crystal & space group & case & theory & remark & result & experiment \\
\hline
SrZrP$_{2}$O$_{8}$ & P$\bar{3}$m1, no. 164 & - & DFT-LDA & without LO-TO splitting & highest phonon wavenumber at q = 0 (without LO–TO splitting) 1210 cm^-1 & - \\
MgZn2AsClI2 & Pm & - & DFT-LDA & doubtful & directionally averaged hole effective mass (harmonic mean) 0.333 m_0 & - \\
PdSe$_{2}$Br$_{6}$ & P$\bar{1}$, no. 2 & pressure: 4 GPa & optB88-vdW & doubtful: it relaxed to a cell whose proportions differ from the given one's by over 8%; without LO-TO splitting & highest phonon wavenumber at q = 0 (without LO–TO splitting) 263 cm^-1 & - \\
Mg$_{4}$Co$_{3}$PtSb$_{4}$ & P$\bar{4}$3m, no. 215 & - & HSE & - & volume per atom 18 Å^3/atom & - \\
C16 NiZr2 & I4/mcm & - & HSE & - & density of states within about 0.4 eV of the Fermi energy 0.749 states/eV per atom & - \\
Rb$_{4}$AuBr$_{2}$Cl & P2/m, no. 10 & - & GGA-PBEsol & - & ε$_{s}$ 6 & - \\
Ru$_{4}$Zn$_{2}$SnGe & P4/mmm, no. 123 & - & SevenNet-l3i5 (machine-learned potential) & - & lowest q = 0 optical phonon frequency ν$_{opt}$ (minus sign if imaginary) 72.73 cm^-1 & - \\
Sn$_{2}$TaSe$_{4}$Te$_{2}$ & C2/m, no. 12 & +1% (001) biaxial strain & MS-B86bl & - & density of states within about 0.2 eV of the Fermi energy 0.468 states/eV per atom & - \\
V$_{2}$Se$_{5}$ & P2$_{1}$/m, no. 11 & - & HSE06+D3(BJ) & - & density of states within about 0.4 eV of the Fermi energy 0.216 states/eV per atom; DOS spin polarization near E$_{F}$ 44.33 %; largest local spin magnetic moment μ$_{spin}$ 1.475 μ_B & - \\
Ti2TaV3C4 & C2 & - & HSE & - & density of states within about 0.4 eV of the Fermi energy 0.309 states/eV per atom; max. Γ phonon freq. (computed cell) 796.2 cm^-1; mixing enthalpy with respect to Immm TiTa$_{2}$C$_{2}$ and Immm TiV$_{2}$C$_{2}$ 23.19 meV/atom & - \\
HgZn$_{3}$S$_{2}$Se$_{2}$ & Pm, no. 6 & - & SOGGA & - & directionally averaged hole effective mass (harmonic mean) 0.243 m_0; Voigt–Reuss–Hill shear modulus 25.03 GPa; VRH Young's modulus 66.93 GPa; ν$_{H}$ 0.337; v$_{L}$ (polycrystal) 4.178 km/s & - \\
VAu$_{5}$ & P2/m, no. 10 & (001)-plane biaxial strain: +1.5%, cell clamped out of plane & SevenNet-l3i5 (machine-learned potential) & - & max. Γ phonon freq. (computed cell) 155.9 cm^-1; E(ε) − E(0) 6.204 meV/atom; avg. in-plane stress (+ = tension) 3.603 GPa & - \\
CuIn2AsSe2 & I-4m2 & +3% biaxial strain in the (001) plane & MACE-MPA-0 (machine-learned potential) & - & lowest q = 0 optical phonon frequency ν$_{opt}$ (minus sign if imaginary) 49.72 cm^-1 & - \\
AgMn$_{2}$GaSe$_{4}$ & I$\bar{4}$2m, no. 121 & - & GGA-PBEsol & not the ground state & formation enthalpy -0.3 eV per atom & - \\
ordered HfS$_{1.5}$Te$_{0.5}$ & Pm, no. 6 & - & rVV10 & - & volume per atom 25 Å^3/atom & - \\
1T-hafnium diselenide & - & -2.4% (0001) biaxial strain & r2SCAN+D3(BJ) & - & a 3.661 Å; c lattice constant 6.269 Å; D$_{calc}$ 7.675 g/cm^3; mean nearest-neighbour (NN) spacing 2.648 Å; shortest Se–X distance (X in the first shell) 2.648 Å; longest Se–X distance (X = first-shell neighbor) 2.648 Å & unstrained HfSe2 (P-3m1): density 7.46 g/cm³; unstrained HfSe2 (octahedral coordination, P-3m1): a = 3.748, c = 6.159 Å \\
ordered Mg$_{0.2}$Zn$_{0.8}$Te & I$\bar{4}$m2, no. 119 & - & vdW-DF2 & without LO-TO splitting & highest phonon wavenumber at q = 0 (without LO–TO splitting) 267 cm^-1 & - \\
Pt$_{4}$Zn$_{6}$LiAu & I4/mmm, no. 139 & - & TM & doubtful: it includes the strain energy of another functional's geometry & formation enthalpy -0.5 eV per atom & - \\
SnC$_{2}$N$_{4}$ & Pn$\bar{3}$m, no. 224 & - & GGA-PBEsol & doubtful & directionally averaged hole effective mass (harmonic mean) 1.919 m_0 & - \\
BaIn$_{4}$Bi$_{2}$ & C2/m, no. 12 & - & PET-OMAD-S (machine-learned potential) & doubtful: it relaxed to a cell whose proportions differ from the given one's by over 8%; without LO-TO splitting & highest phonon wavenumber at q = 0 (without LO–TO splitting) 129 cm^-1 & - \\
CdTlSbTe & R3m, no. 160 & - & GGA-PBEsol & - & lowest q = 0 optical phonon frequency ν$_{opt}$ (minus sign if imaginary) 24.74 cm^-1 & - \\
FrKI2 & R-3m & +1.5% biaxial strain in the (0001) plane & vdW-DF-cx & - & volume per atom 52 Å^3/atom & - \\
Sr2BaAl & P4mm & - & vdW-DF & - & volume per atom 44 Å^3/atom & - \\
In8PAs5Sb2 & R3m & - & GGA-PBEsol & without LO-TO splitting & highest phonon wavenumber at q = 0 (without LO–TO splitting) 300 cm^-1 & - \\